Simulation summary

According to HSE06 on r2SCAN geometries, an O atom (bonded to 2 Ga and 1 Zn; 3.58 Å from the defect) at interstitial H (charge -1; as H on metal; nearest metals In at 1.7 Å, Ga at 1.9 Å, Ga at 2.9 Å, In at 3.4 Å and In at 3.5 Å) in amorphous InGaZnO4 (remark: such values missed their lab check; a learned potential made the glass; usually not the lowest form at this charge) has a ¹⁷O quadrupole coupling constant (C_Q) of 5.92 MHz. According to r2SCAN+rVV10, the etch step (*CH2)(*O)2SiF + HF(g) → (*O)2SiF2 + *CH3 (HF breaking the Si-C back bond; CH2 in place of one of the site's O neighbours) on α-cristobalite SiO2(101) with 4.9 single silanols per nm² (1.63 nm² cell) has a zero-point energy contribution to the activation energy from the adsorbed state of -0.11 eV, a ΔZPE of the transition state relative to the separated reactants of -0.02 eV, a zero-point correction to the adsorption energy before reaction of 0.08 eV and a difference in zero-point vibrational energy between the product and the separated reactants of 0.13 eV.